Simulation summary

compound, symmetry, method, bulk modulus [GPa]
CdHgZn2Te4, P-4m2, Stillinger-Weber (force field), 47
HfZrMo4O16, C2/m, PET-MAD-S 1.6+D3(BJ) (machine-learned potential), 31
Zn7S4Se3, R3m, PET-OMat-S (machine-learned potential), 62
ZrPdGe, P21/m, PET-OMAD-S (machine-learned potential), 148
NbTi5C6, C2/m, DFT (PBEsol), 277
Rh8Cu, I4/mmm, SevenNet-l3i5 (machine-learned potential), 243
ZrTiFe4Zn40, F-43m, r2SCAN meta-GGA, 115
Y4AgAl3, P4/mmm, DFT (PBEsol), 69